* Pd3Co2In2 in C2/m: MVS net magnetic moment μ 0.55 Bohr magnetons per atom
* FePtNi3 in Cmcm: DFT (PBEsol) net magnetic moment μ 1.04 Bohr magnetons per atom
* MgSmPd4In2 in R-3m: DFT (PBEsol) net magnetic moment μ 0.70 Bohr magnetons per atom
* VAg8 in I4/mmm, spins ferromagnetic: DFT (LDA) net magnetic moment μ 0.34 Bohr magnetons per atom
* 1T-Li2NiO2, spins up-up-down: PBEsol+U net magnetic moment μ 0.13 Bohr magnetons per atom
* Gd2Mn2O7 in C2/m, -3.6% uniaxial strain along [100]: DFT (r2SCAN) net magnetic moment μ 1.82 Bohr magnetons per atom
* W2Mn3Au in P63/mmc: DFT (PBEsol) net magnetic moment μ 0.23 Bohr magnetons per atom
* molybdenum diphosphide in Pa-3: optB86b-vdW net magnetic moment μ 0.67 Bohr magnetons per atom
* Hf2Ti2Cr3N7 in R3m: vdW-DF net magnetic moment μ 0.43 Bohr magnetons per atom
* RuCrSb2 in Pmc21, spins parallel: AM05 net magnetic moment μ 0.71 Bohr magnetons per atom
* Fe6BN2 in P-31m, at 15 GPa: vdW-DF-cx net magnetic moment μ 0.93 Bohr magnetons per atom
* RbFeGaF6 in P312, +3.6% shear strain between [0001] and [1-100]: hybrid DFT (HSE06) net magnetic moment μ 0.44 Bohr magnetons per atom
* Rb2Co2O3F2 in Cm: PBE+U net magnetic moment μ 0.00 Bohr magnetons per atom
* PtMn in P4/mmm, +1% biaxial strain in the (100) plane: hybrid DFT (HSE06) net magnetic moment μ 0.00 Bohr magnetons per atom
* MoMnAs in P4/nmm, +1.5% uniaxial strain along [100]: DFT (r2SCAN) net magnetic moment μ 0.00 Bohr magnetons per atom
* CrVNbN3 in I4mm, on the lattice of CrTiNbN3: DFT (PBEsol) (remark: doubtful) net magnetic moment μ 0.23 Bohr magnetons per atom
* Nb3Co3Pt2 in Pmm2, on the lattice of Mo3Co3Pt2: DFT (PBEsol) net magnetic moment μ 0.36 Bohr magnetons per atom
* Ti2NbCu6Al3 in P4/mmm, -0.5% biaxial strain in the (001) plane: DFT (r2SCAN) net magnetic moment μ 0.15 Bohr magnetons per atom
* Y3Mn3Zn2N2 in R-3m: DFT (r2SCAN) net magnetic moment μ 1.07 Bohr magnetons per atom
* CuNi2VS4 in P-42m: DFT (PBEsol) net magnetic moment μ 0.20 Bohr magnetons per atom
* Ti3Ir in Fm-3m: r2SCAN+SOC (remark: not the ground state) net magnetic moment μ 0.71 Bohr magnetons per atom
* VSn4S6Se4 in P3m1: hybrid DFT (HSE06) net magnetic moment μ 0.07 Bohr magnetons per atom
* UCo2Ge2 in I4/mmm, +0.8% biaxial strain in the (001) plane: OFR2 (remark: doubtful: the run may have ended in a false, metastable or unconverged electronic or spin state) net magnetic moment μ 0.06 Bohr magnetons per atom
* Ti3Cu4 in I4/mmm: DFT (PBEsol) net magnetic moment μ 0.05 Bohr magnetons per atom
* MnWP2 in P63/mmc: MGGAC net magnetic moment μ 0.59 Bohr magnetons per atom
* CrRh2Ge in I4/mmm: hybrid DFT (HSE06) net magnetic moment μ 0.00 Bohr magnetons per atom
* FeS in P-6m2, at 6 GPa: DFT (r2SCAN) (remark: not the ground state) net magnetic moment μ 1.87 Bohr magnetons per atom
* Sc3CoCu2 in P4/mmm: DFT (r2SCAN) net magnetic moment μ 0.06 Bohr magnetons per atom
* Mn2Co4SiGe in P4/mmm: PBEsol+SOC net magnetic moment μ 1.25 Bohr magnetons per atom
* LiTbNiSn in F-43m: DFT (PBEsol) net magnetic moment μ 1.50 Bohr magnetons per atom
* CoPt2 in I4/mmm: WC net magnetic moment μ 0.89 Bohr magnetons per atom
* Mn3Fe3Pt2Ni2 in P4mm: TM net magnetic moment μ 1.87 Bohr magnetons per atom